Simulation summary

r²SCAN+rVV10 gives HfTa2Te6 (C2/m, monoclinic) a ΔH_f of -0.6 eV/atom. r²SCAN+U predicts that Li5Ti2V3O10 (P-1, triclinic) has a ΔH_f of -2.7 eV/atom. r²SCAN+rVV10 predicts that SrLa4Zn5 (P4/mmm, tetragonal) (remark: the magnetic order is undecided) has a site magnetic moment (max.) of 0.07 μ_B, a μ_0M_s of 0.00 T, a magnitude of the spin polarisation of the Fermi-level density of states of 1 % and an energy of the lowest non-ferromagnetic order relative to the ferromagnetic state of 1 meV per magnetic atom. anisotropic Eliashberg theory in r²SCAN gives Li5Ca3Ag2 (P4/mbm, tetragonal) an anisotropic Eliashberg Tc with the r2SCAN functional (incl. SOC correction, if any) of 0.0 K.